Computed values

r²SCAN run on CsK₂AsO₄ (I4̄2m), +1% strain applied along the [110] axis finished: CBM effective mass = 0.44 m0
rVV10 run on C₁₀H₆Te₂ (P1̄), P = 0.5 GPa finished: CBM effective mass = 1.44 m0
rVV10 run on CI₃F₃Si (C2/m), P = 1.5 GPa finished: CBM effective mass = 0.96 m0
PBEsol run on Ga₆PAs₅ (R3) finished: CBM effective mass = 0.05 m0
PBEsol run on dolomite-type MgCdC2O6 (R-3), -4.5% uniaxial strain along [11-20] finished: CBM effective mass = 0.90 m0
PBEsol run on MgSnF₆ (P312) finished: CBM effective mass = 0.61 m0
HSE06 run on orthorhombic KAlO₂ finished: CBM effective mass = 0.43 m0
r²SCAN run on Sr₄PbO₅ (I4/mmm) finished: CBM effective mass = 0.23 m0
N12 run on KInI3 (R-3) finished: CBM effective mass = 0.42 m0
HSE06 run on CsK₂Ag₃C₆ (C2/m), lattice parameters set to RbK₂Ag₃C₆ values (remark: doubtful) finished: CBM effective mass = 0.52 m0
HSE06 run on BaRhO6Br (P312) finished: CBM effective mass = 1.43 m0
r2SCAN+D3(BJ) run on C₄H₁₂Ag₂N₄O₈Pt (P2₁/c), P = 0.5 GPa finished: CBM effective mass = 2.00 m0